Simulation summary

| Crystal | Symmetry | Theory | Result |
|---|---|---|---|
| CaPd3O6 | Cmmm | DFT-r2SCAN | shortest Pd–O bond length 1.98 Å; shortest Ca–O bond length 2.31 Å |
| tetragonal Ba$_2$GaAl$_4$Ge$_3$ | P$\bar{4}$m2, tetragonal | DFT-r2SCAN | shortest Al–Ge bond length 2.66 Å; shortest Ga–Al bond length 2.66 Å; shortest Ba–Ga bond length 3.43 Å |
| Pa4PuO10 | R-3m | DFT-r2SCAN | shortest Pa–O bond length 2.18 Å; shortest Pu–O bond length 2.42 Å |
| ZnScCrO4 | Imma | r2SCAN+U | shortest Zn–O bond length 1.96 Å; shortest Cr–O bond length 2.00 Å; shortest Sc–O bond length 2.08 Å |
| monoclinic Rb$_2$Sr$_2$NpS$_6$ | C2/m, monoclinic | r2SCAN+rVV10 | shortest Np–S bond length 2.56 Å; shortest Sr–S bond length 2.96 Å; shortest Rb–S bond length 3.30 Å |
| Y5Ru2 | C2/c | DFT-r2SCAN | shortest Y–Ru bond length 2.72 Å |
| hexagonal URhAl | P$\bar{6}$2m, hexagonal | DFT-r2SCAN | shortest Rh–Al bond length 2.61 Å; shortest U–Rh bond length 2.91 Å |
| cubic Dy$_5$Mg$_{24}$ | I$\bar{4}$3m, cubic | DFT-r2SCAN | d$_{NN}$(Mg–Mg) 2.86 Å; shortest Dy–Mg bond length 3.23 Å |
| Ti2CrPt | P4/mmm | DFT-r2SCAN | shortest Ti–Cr bond length 2.62 Å; shortest Ti–Pt bond length 2.73 Å |
| monoclinic Ir$_3$Zn$_8$ | C2/m, monoclinic | DFT-r2SCAN | shortest Ir–Zn bond length 2.56 Å; d$_{NN}$(Zn–Zn) 2.60 Å |
| NiPd4Zn5 | P4/mmm | DFT-r2SCAN | shortest Ni–Zn bond length 2.51 Å; shortest Pd–Zn bond length 2.62 Å |
| tetragonal TaCrPt$_2$ | P4/mmm, tetragonal | DFT-r2SCAN | d$_{NN}$(Pt–Pt) 2.77 Å; shortest Ta–Cr bond length 2.77 Å |
| tetragonal Hf$_3$Fe$_2$Au | P4/mmm, tetragonal | DFT-r2SCAN | shortest Hf–Fe bond length 2.70 Å; shortest Hf–Au bond length 2.96 Å |
| hexagonal Pr$_5$Zr$_3$Ni$_{16}$As$_{12}$ | P$\bar{6}$2m, hexagonal | DFT-r2SCAN | shortest Ni–As bond length 2.31 Å; shortest Zr–As bond length 2.66 Å; shortest Pr–As bond length 3.02 Å |
| monoclinic Ca$_2$N$_2$I | C2/c, monoclinic | DFT-r2SCAN | d$_{NN}$(N–N) 1.33 Å; shortest Ca–N bond length 2.24 Å; shortest Ca–I bond length 3.25 Å |
| orthorhombic LaRhAs$_2$ | Cmcm, orthorhombic | DFT-r2SCAN | shortest Rh–As bond length 2.44 Å; shortest La–As bond length 3.17 Å |
| monoclinic HfP$_2$O$_7$ | P2$_1$/c, monoclinic | DFT-r2SCAN | shortest P–O bond length 1.51 Å; shortest Hf–O bond length 2.04 Å |
| orthorhombic Cs$_2$Cd$_3$SiAs$_4$ | C222, orthorhombic | r2SCAN+rVV10 | shortest Si–As bond length 2.45 Å; shortest Cd–As bond length 2.69 Å; shortest Cs–As bond length 3.64 Å |
| TiPd12Ag3 | P4/mmm | DFT-r2SCAN | d$_{NN}$(Pd–Pd) 2.71 Å; shortest Ti–Pd bond length 2.71 Å; shortest Pd–Ag bond length 2.79 Å |
| orthorhombic LuTeAt | Pmmn, orthorhombic | r2SCAN+rVV10 | shortest Lu–Te bond length 3.00 Å; shortest Lu–At bond length 3.07 Å |
| tetragonal LaMnAs$_2$ | P4/nmm, tetragonal | DFT-r2SCAN | shortest Mn–As bond length 2.58 Å; d$_{NN}$(As–As) 2.87 Å; shortest La–As bond length 3.12 Å |
| trigonal LiPuCl$_6$ | P$\bar{3}$1m, trigonal | r2SCAN+rVV10 | shortest Pu–Cl bond length 2.52 Å; shortest Li–Cl bond length 2.56 Å |
| triclinic K$_2$B$_4$O$_5$(OH)$_4$·H$_2$O | P$\bar{1}$, triclinic | DFT-r2SCAN | shortest H–O bond length 0.97 Å; shortest B–O bond length 1.36 Å; shortest K–O bond length 2.74 Å |
| orthorhombic Cu$_2$AlS$_3$ | Imm2, orthorhombic | DFT-r2SCAN | shortest Al–S bond length 2.25 Å; shortest Cu–S bond length 2.25 Å |